Formula & System & Functional & Remark & Bond length averaged over the stretching bonds [angstrom] & Longitudinal interatomic force constant (Cartesian IFC) of the bond [eV/Å²] \\
\hline
amorphous SiO$_{2}$ surface with 4.1 OH groups per nm² & band of the antisymmetric C-H stretch of CH2 bonded to C and N (one mode per cell) at the reacting site after the step O-H* + (O)2Hf(NEtMe)2* → (O)3Hf(NEtMe)* + HNEtMe (earlier: Hf(NEtMe)4 binds at O-H and loses NEtMe as HNEtMe, then the grafted group loses NEtMe as HNEtMe to another O-H), cell area 1.5 nm² & r²SCAN+rVV10 & one small patch, and a learned potential made the glass; the product may have lower forms & 1.097 & 28.6 \\